DFT results

compound  symmetry  case  method  remark  result  expt.
cubic potassium magnesium chloride  -  -  HSE03  -  calculated energy gap 5.5 eV  -
Sn2NbS2Se4  P3m1  biaxial ε∥ = -2.4%, (0001) plane  LDA  -  electronic DOS in a window of about ±0.2 eV centered on the Fermi energy 0.548 states/eV per atom  -
GaTi7N2  Fm-3m  -  PBEsol  without LO-TO splitting  ω_max(Γ) 651 1/cm  -
Hf2CSe MAX phase  -  biaxial ε∥ = +1.6%, (0001) plane  LDA  -  electronic DOS in a window of about ±0.2 eV centered on the Fermi energy 0.181 states/eV per atom  -
C9Fe3O9Te2  P-1  under an applied pressure of 1.5 GPa  r²SCAN+rVV10+SOC  doubtful  directional harmonic mean hole mass ⟨1/mh*⟩⁻¹ 7.018 m₀  -
Fr2PdH4  I4/mmm  -  M06-SX  -  calculated direct band gap 3.584 eV  -
Ni2LuMgP2  P-3m1  -  r2SCAN  -  bulk modulus B 114 GPa  -
Pb6Pd2Ni2Ca  Amm2  -  HSE06  -  calculated energy gap 0.0 eV  -
diiron silicide  P-3m1  under uniaxial strain of -0.8% in the [0001] direction  HSE06  -  calculated energy gap 0.0 eV  -
Ni4Pt7  P-1  biaxial ε∥ = +2%, (010) plane  PBEsol  -  electronic DOS in a window of about ±0.4 eV centered on the Fermi energy 1.505 states/eV per atom; spin polarization around the Fermi energy -34.62 %; largest local spin magnetic moment μ_spin 0.760 Bohr magnetons; E(ε) − E(0) 11.48 meV per atom; ⟨σ∥⟩ (tension positive) 6.791 GPa  -
La5AgS8  I-4  -  r²SCAN0  -  calculated energy gap 3.4 eV  -
Co5W  Amm2  in the WIr5 lattice  r2SCAN  -  electronic DOS in a window of about ±0.2 eV centered on the Fermi energy 0.881 states/eV per atom; spin polarization around the Fermi energy -46.02 %; largest local spin magnetic moment μ_spin 2.126 Bohr magnetons  -
ZnMnS2  P3m1  ↑↓↑↓ spin stacking of (10-10) planes  LDA  -  net spin moment 0.0 μB/atom  -
In5GaP4Sb2  Pmm2  +1.6% biaxial strain in the (010) plane, other dimensions held  HSE06  -  calculated energy gap 0.3 eV  -
Al3Rh2Fe  P4/mmm  +5.4% shear deformation between [100] and [001]  PBEsol  -  calculated energy gap 0.0 eV  -
HfTaTi2O8  C2/m  on the lattice of HfTaNb2O8  r2SCAN  -  electronic DOS in a window of about ±0.4 eV centered on the Fermi energy 0.261 states/eV per atom; spin polarization around the Fermi energy 78.42 %; largest local spin magnetic moment μ_spin 0.440 Bohr magnetons  -
CaGdSeS  P4mm  -  r²SCAN+SOC  not the ground state  electronic DOS in a window of about ±0.2 eV centered on the Fermi energy 0.390 states/eV per atom; largest local spin magnetic moment μ_spin 6.772 Bohr magnetons; maximum absolute m_orb over all atomic sites 0.049 Bohr magnetons  -
Sn7C  Pmm2  -  LDA  -  electronic DOS in a window of about ±0.2 eV centered on the Fermi energy 0.208 states/eV per atom  -
Sn6Si3C  I-4m2  under an applied pressure of 2 GPa  r2SCAN  -  lattice parameter along the a axis 4.086 angstrom; lattice constant c 30.39 angstrom; calculated density 5.293 g cm⁻³; avg. NN distance rNN 2.472 angstrom; shortest Si–neighbor distance in the first coordination shell 2.403 angstrom; first-shell Si bond distance (max.) 2.558 angstrom  -
La2MgGeO6  R-3  -  r2SCAN  -  atomic volume 12 Å³ per atom  -
Au3K2CsC6  C2/m  -  HSE06  doubtful  electron effective mass 0.42 m₀  -
arsenic pentaselenide  C2/m  in the As2Te5 lattice  optB88-vdW  -  electronic DOS in a window of about ±0.2 eV centered on the Fermi energy 0.368 states/eV per atom  -
CdMgSn2Pb2Se6  C2  -  PET-OMAD-S (machine-learned potential)  -  E_f -0.6 eV/atom  -
CdHgS2  Pna21  -  PET-OMat-S (machine-learned potential)  -  atomic volume 27 Å³ per atom  -
strontium iron niobate  C2/m  -  PBEsol  not the ground state  average of the 6 shortest interatomic distances from the Fe site 2.007 angstrom  -
Ni7V  P-6m2  -  PBEsol+SOC  -  electronic DOS in a window of about ±0.2 eV centered on the Fermi energy 1.530 states/eV per atom  -
ScHf3P2  P-4m2  in the Hf3ScAs2 lattice  rSCAN  -  calculated energy gap 0.0 eV  -
Ru2FeNb3Ti6  Cmmm  under uniaxial strain of -4.5% in the [100] direction  r2SCAN  -  atomic volume 16 Å³ per atom  -
SnCdPb2Te4  R-3m  -  SevenNet-l3i5 (machine-learned potential)  -  E_f -0.4 eV/atom  -
Zn8SeTe7  Pmm2  -  LAK  -  directional harmonic mean hole mass ⟨1/mh*⟩⁻¹ 0.251 m₀  -
indium nitride  -  biaxial ε∥ = +1.5%, (0001) plane  r2SCAN  -  lattice parameter along the a axis 3.604 angstrom; lattice constant c 5.659 angstrom; calculated density 6.719 g cm⁻³; avg. NN distance rNN 2.180 angstrom; shortest In–neighbor distance in the first coordination shell 2.180 angstrom; first-shell In bond distance (max.) 2.180 angstrom  unstrained InN (P63mc): a = 3.54, c = 5.7 Å, density 6.88 g/cm³
Hf3ZrS8  R-3m  +3.6% uniaxial strain along [1-100]  rev-vdW-DF2  -  calculated direct band gap 0.805 eV  -